Calculated properties

4H-SiC(0001), with one H on each top Si atom, etch step (*C)3Si• + F2(g) → (*C)3SiF + F(g) (the dangling bond taking F from F2), 0.98 nm² cell; RPBE//r²SCAN+rVV10 (remark: not checked against measurements; on the hexagonally stacked one of this polytype's two terraces; other bonds change too); E(separated products) − E(separated reactants): -4.30 eV; E(adsorbed products) − E(separated reactants): -6.56 eV; desorption energy E$_{des}$ of the volatile product: 2.26 eV
β-Si$_{3}$N$_{4}$(0001) surface terminated with 6.0 F and 6.0 NH per nm², etch step (*N)2(*NH)SiF + Cl(g) → (*N)2SiClF + *NH• (Cl• breaking the Si-N back bond (to *NH), from the Si side), 1.50 nm² cell; r²SCAN+rVV10 (remark: not checked against measurements; other bonds change too; without the halogen atom's spin-orbit coupling); energy of reaction, separated reactants to product: 3.45 eV
the reaction CH3NH2* → CH3NH* + H* on Mo/Si-terminated tetragonal MoSi2(110); rev-vdW-DF2 (remark: not checked against measurements); reaction energy E$_{rxn}$, non-interacting separate adsorbates: 0.15 eV
otherwise chlorine-terminated Ge(001) 2x1 surface, reaction SnCl2(g) → SnCl2* (addition to dangling bonds; the Sn atom bridges the two sites) at the two atoms of one dimer (bare Ge and bare Ge), 2.56 nm² cell; RPBE//r²SCAN+rVV10 (remark: not checked against measurements); product energy referenced to the separated reactants: 0.18 eV
reaction H2* → 2 H* on Si-terminated PtSi(011) (axes b < a < c) precovered with 5.1 CH3 per nm², 1.58 nm² cell; r²SCAN+rVV10//rev-vdW-DF2 (remark: not checked against measurements); reaction energy E$_{rxn}$, non-interacting separate adsorbates: 0.01 eV
the reaction AlH3F* → AlH3* + F* on Al-terminated D023-ZrAl3(110); RPBE//rev-vdW-DF2 (remark: this method puts whole depositions too far uphill); reaction energy E$_{rxn}$, non-interacting separate adsorbates: -0.29 eV
amorphous Si2N2O, reaction Si-N + H2S → Si-SH + H-N of one molecule with one Si-N bond, lowest found in a search over such bonds; PBE0-D3(BJ) on r²SCAN+rVV10 geometries (remark: the same calculation in r2SCAN+rVV10 missed its lab check on reaction energies; a learned potential made the glass); net reaction energy E$_{rxn}$ (reference: molecule in vacuum and empty glass matrix, negative values favorable): -1.11 eV
otherwise clean pseudomorphic Si$_{0.5}$Ge$_{0.5}$(001)-2×1 on Si (−2.0% in-plane strain), reaction AlCl2* → AlCl* + Cl* (decomposition of an adsorbed fragment; the group's Cl moves to a surface Si atom that is two bonds from its site, and its Al atom bonds to a surface Si atom that is bonded to its site) at the two atoms of one dimer (Si-AlCl2 and Si-Cl), 2.36 nm² cell; HSE06-D3(BJ)//r²SCAN+rVV10 (remark: not checked against measurements; one random arrangement of the alloy; the surface rearranged as it relaxed); reaction energy (negative = exothermic): 0.11 eV; reaction energy to the product at the most stable site found: -0.20 eV
Ti(CH$_{2}$)Cl$_{3}$* → TiCl$_{3}$* + CH$_{2}$* on the Si/Ti-terminated C54-TiSi$_{2}$(131) surface, indexed with a < b < c; optB88-vdW//rev-vdW-DF2 (remark: this method puts whole depositions too far uphill); reaction energy E$_{rxn}$, non-interacting separate adsorbates: -0.64 eV
a-SiO_x with x = 1.75 (simulation cell: Si$_{40}$O$_{70}$), reaction Si-O + H2 → Si-H + H-O of one molecule with one Si-O bond, at one 1.61 Å bond picked as typical, with the attacked Si bonded to 4 O, and the leaving O to 2 Si at an angle of 123° to the bond; PBE0-D3(BJ) on r²SCAN+rVV10 geometries (remark: the same calculation in r2SCAN+rVV10 missed its lab check on reaction energies; the glass is a bond-switching model); net reaction energy E$_{rxn}$ (reference: molecule in vacuum and empty glass matrix, negative values favorable): 1.86 eV
reaction Al(Me-amd)I2* → AlI2* + Me-amd* on Al/Cu-terminated η2-CuAl(001) (axes b < c < a), Me-amd: N,N'-dimethylacetamidinate; optB88-vdW//rev-vdW-DF2 (remark: this method puts whole depositions too far uphill); reaction energy E$_{rxn}$, non-interacting separate adsorbates: 0.34 eV
WO$_{2}$(C$_{2}$H$_{5}$)Cl(a) → WO$_{2}$Cl(a) + C$_{2}$H$_{5}$(a) on the tungsten (110) surface; optB88-vdW//rev-vdW-DF2 (remark: this method puts whole depositions too far uphill); reaction energy E$_{rxn}$, non-interacting separate adsorbates: -0.34 eV
SiH$_{3}$Cl* → SiH$_{2}$Cl* + H* on Mo$_{3}$Si(110), Si-terminated, 3.7 N(CH$_{3}$)$_{2}$ nm⁻² precoverage, 1.35 nm² cell; optB88-vdW//rev-vdW-DF2 (remark: not checked against measurements; an adsorbed state may be short-lived; the layer rearranges into a higher form than its reference, and a lower one may exist; the search may have missed a lower arrangement of the layer); reaction energy E$_{rxn}$, non-interacting separate adsorbates: 0.20 eV
reaction SiH2SiH2* → 2 SiH2* on Si-terminated ZrSi2(021) (axes c < a < b); rev-vdW-DF2 (remark: not checked against measurements); reaction energy E$_{rxn}$, non-interacting separate adsorbates: 0.28 eV
bond scission in Mo(NH$_{2}$)(HI)I$_{3}$* to give Mo(NH$_{2}$)I$_{3}$* and HI* on a β-Mo$_{2}$N(001) slab terminated by Mo and N atoms; optB88-vdW//rev-vdW-DF2 (remark: this method puts whole depositions too far uphill; the program warned about an electronic state; close to its periodic image, so may depend on the cell's size); reaction energy E$_{rxn}$, non-interacting separate adsorbates: -0.49 eV
the reaction TiCp2* → Ti(Cp)* + (Cp)* on N/Ti-terminated TiN(100); rev-vdW-DF2 (remark: this method puts whole depositions too far uphill); reaction energy E$_{rxn}$, non-interacting separate adsorbates: 0.36 eV